Compound, System, Method, Remark, Result
a-SiO2 (4.1 Si-CH3/nm²), "C atom (in a molecule with no bond to the surface; bonded to 3 F and C; one of 2 alike) of intact adsorbed hexafluoroacetylacetone (enol), surface coverage 0.69 nm⁻²", HSE06 ΔSCF on r2SCAN+rVV10 geometries, "not checked against measurements; one small patch, and a learned potential made the glass; at best metastable, as a reacted form is lower", "C 1s core-electron binding energy shift (ΔCEBE) relative to isolated Hhfac (C attached to 3 F and C, bonds to non-H atoms of 1.32, 1.34, 1.35 and 1.54 Å) -1.17 eV"
hydroxylated (-111) surface of monoclinic HfO2 with 2.3 terminal and 2.3 bridging OH groups per nm², "C atom (in C3H5O2; bonded to 2 O and C) of reacted EtCOOH (split into C3H5O2 (on Hf) and H (on O)), surface coverage 0.76 nm⁻²", PBEsol ΔSCF on r2SCAN+rVV10 geometries, "not checked against measurements; other products may be lower; less sure, as electrons probably drifted into a level that the hole pulls down", core-level C 1s binding-energy shift (relative to C bonded to 2 O and C in gaseous EtCOOH) -1.29 eV
"Ru(0001), with a quarter layer of O in hcp hollows (2×2)", "C atom (in C11H13Hf; bonded to H, 2 C and Hf; one of 10 alike) of reacted HfCp2Me2 (split into C11H13Hf (on O) and CH3 (on Ru)), coverage 0.99 per nm²", r2SCAN ΔSCF on r2SCAN+rVV10 geometries, not checked against measurements; other products may be lower, "core-level C 1s binding-energy shift (relative to C bonded to H, 2 C and Hf in gaseous HfCp2Me2, after adding the adsorbate-free surface's work function) -0.22 eV; initial-state part of the C 1s shift (relative to C bonded to H, 2 C and Hf in gaseous HfCp2Me2, after adding the adsorbate-free surface's work function) 1.32 eV; final-state (screening) part of the C 1s shift (relative to C bonded to H, 2 C and Hf in gaseous HfCp2Me2, after adding the adsorbate-free surface's work function) -1.54 eV"
H-terminated Si(100)-(2×1) (one H per dimer atom), "C atom (in C4H10AlO; bonded to 3 H and C; one of 2 alike) of the adsorbed product of the step Si-H* + AlMe2(OiPr) → Si-AlMe(OiPr)* + CH4, surface coverage 0.85 nm⁻²", HSE06 ΔSCF on r2SCAN+rVV10 geometries, not checked against measurements; the product may have lower forms, C 1s CLS (zero at C attached to 3 H and C in gas-phase Me2AlOiPr) -1.01 eV
amorphous Al2O3 with 7.2 OH groups/nm², "C atom (in a molecule with no bond to the surface; bonded to 3 H and Si; C-Si 1.84 Å) of intact adsorbed SiMe3Cl, surface coverage 0.90 nm⁻²", PBEsol ΔSCF on r2SCAN+rVV10 geometries, "not checked against measurements; one small patch, and a learned potential made the glass; the surface is metastable, as it has a lower form; at best metastable, as a reacted form is lower", shift of the carbon 1s binding energy from that of carbon bonded to 3 H and one Si in trimethylsilyl chloride vapour -1.67 eV
"Mo(110), with half a layer of O in threefold hollows (2×1)", "C atom (bonded to 3 H and In; C-In 2.22 Å) of intact adsorbed InMe3, coverage 0.89 per nm²", PBEsol ΔSCF on r2SCAN+rVV10 geometries, "not checked against measurements; at best metastable, as a reacted form is lower", "E_B(C 1s) + Φ(adsorbate-free surface) − E_B(C 1s, C bonded to 3 H and In in gas-phase InMe3) -1.57 eV"
"Ir(111), with a quarter layer of O in fcc hollows (2×2)", "C atom (in CH3; bonded to 3 H, and to Ir of the surface; one of 2 alike) of reacted GaMe3 (split into CH3Ga (on Ir) and 2 × CH3 (on Ir)), coverage 0.98 per nm²", RPBE ΔSCF on r2SCAN+rVV10 geometries, not checked against measurements; other products may be lower, "shift in carbon 1s binding energy from that of carbon bonded to 3 H and Ga in trimethylgallium vapour, on adding the work function of the surface without the adsorbate -1.32 eV"
SiO2 on the {0001} faces of 4H-SiC, C atom (bonded to 4 Si at 1.78 to 1.87 Å; 2.7 Å from the defect's centre; 1.6 Å into the 4H-SiC from the interface at the Si face (0001) of 4H-SiC) at interstitial H (charge -1; 0.6 Å into the amorphous SiO2 from the interface at the Si face (0001) of 4H-SiC) in a stack, HSE06 ΔSCF, atoms' shifts narrowly missed their lab check; one small model of the interface, C 1s core-level shift relative to the mean binding energy inside defect-free 4H-SiC -1.30 eV